Calculated properties

1. bare alpha-Al₂O₃ (0001), F atom (in F3S; bonded to S; F-S 1.56 Å; one of 2 alike) of reacted SF4 (split into F3S (on O) and F (on Al)), 0.73 nm⁻² coverage: r2SCAN+rVV10 (remark: other products may be lower) height relative to the topmost heavy atom of the surface before adsorption 2.0 Å
2. Si0.5Ge0.5(100), with OH on each dimer's Si and H on its Ge, on alternate sides of the row, F atom (in C4F6; bonded to C; F-C 1.39 Å; one of 3 alike) of reacted hexafluorobutadiene (inserted into a surface Ge-Si bond), coverage 0.82 per nm²: r2SCAN+rVV10 (remark: one random arrangement of the alloy; other products may be lower) height relative to the topmost heavy atom of the surface before adsorption 0.3 Å